First-principles data

We ran PBEsol on HSE06 geometries on Al on In's site with added H (charge +1; 3.5 Å into the amorphous In2O3 from the interface; nearest its centre are O at 1.5 Å, Al at 1.6 Å and H at 1.6 Å) in a stack of amorphous HfO2 on amorphous In2O3 (remark: atoms' shifts narrowly missed their lab check; one small model of the interface; includes a wider rearrangement of the stack) and found that its defect-induced In 3d core-level binding-energy shift without final-state effects, for an individual atom 3.2 Å from the defect centre is -0.16 eV, its defect-induced In 3d core-level binding-energy shift without final-state effects, for an individual atom 3.3 Å from the defect centre is 0.40 eV, its defect-induced O 1s core-level binding-energy shift without final-state effects, for an individual atom 3.3 Å from the defect centre is 0.38 eV, its defect-induced O 1s core-level binding-energy shift without final-state effects, for an individual atom 3.4 Å from the defect centre is 0.36 eV, its defect-induced O 1s core-level binding-energy shift without final-state effects, for an individual atom 4.0 Å from the defect centre is 0.08 eV and its initial-state ΔBE(In 3d) due to the defect (single atom, lower ΔBE of 2 site types 4.1 Å from defect center) is 0.24 eV.